Simulation summary

Crystal  System  Functional  Remark  C 1s binding energy (referenced to the vacuum level of the adsorbate-free surface, calibrated to one measured line) [eV]
SiO2(101) (α-cristobalite, single SiOH: 4.9 nm⁻²)  C atom (in a molecule with no bond to the surface; bonded to H, 2 C and Hf; one of 8 alike) of intact adsorbed Hf(MeCp)2Me(OMe), areal coverage of 0.61 per square nanometer  r2SCAN ΔSCF on r2SCAN+rVV10 geometries  its lab check passed, but had no case like this  289.99